DFT results

compound; space group; system; functional; result; lab value
sudburyite (PdSb); P63/mmc; at 4 GPa; PBEsol; "lattice constant a 4.043 Å; unit-cell parameter c 5.519 Å; calculated density 9.699 g/cm^3; avg. NN distance r_NN 2.712 Å; shortest bond length from Pd to its first coordination sphere 2.712 Å; distance from Pd to its farthest first-shell neighbor 2.760 Å"; "PdSb (NiAs type, P63/mmc) at ambient pressure: a = 4.078, c = 5.591 Å; PdSb (sudburyite, P63/mmc) at ambient pressure: density 9.37 g/cm³ (directly measured)"
Fe3Li3TeO8; R-3m, #166; -0.8% axial strain in the [0001] direction; PBEsol; average strain perpendicular to the loading direction 0.100 %; -
ordered Sn0.5Ge0.5Se0.25Te0.75; Cm, #8; -; r2SCAN; hole effective mass m_h* harmonically averaged over directions 0.252 m0; -
CuPt-ordered InP0.5As0.5; -; +1% (0001) biaxial strain; GFN1-xTB (tight binding); atomic volume 27.5 Å^3/atom; -